- reduced-density amorphous InGaZnO4 (ρ = 5.24 g cm⁻³), O atom (bonded to 1 Ga and 2 Zn; 3.24 Å from the defect) at an O vacancy holding one H (charge -1; as H on metal; the missing O was bonded to 1 In, 2 Ga and 1 Zn; nearest metals Zn at 1.6 Å, In at 2.0 Å, Ga at 2.3 Å, In at 3.2 Å and Ga at 3.4 Å): HSE06 on r2SCAN geometries (remark: such values missed their lab check; a learned potential made the glass; it may ionize in a larger cell; metals trap two of the electrons, and in HSE06 such forms are almost never as stable as charge +1) quadrupole coupling C_Q of ¹⁷O 4.02 MHz